Calculated properties

crystal, space group, system, method, result
CoSiTa₄, #97, uniaxially strained by -1.6% along [110], HSE03+SOC, DOS near EF (about ±0.2 eV) 0.714 states/eV per atom; strain energy per atom 4.198 meV per atom; stress along the uniaxial loading direction (positive for tension) -5.330 GPa
AlCuN, #129, under 12 GPa, LAK, DOS near EF (about ±0.2 eV) 0.086 states/eV per atom
cubic BaMoO₃, -, "uniaxial ε_[111] = -3%, ε⊥ = 0", LDA, DOS near EF (about ±0.2 eV) 0.363 states/eV per atom
CaCu₅, #216, -, HSE06, DOS near EF (about ±0.2 eV) 0.405 states/eV per atom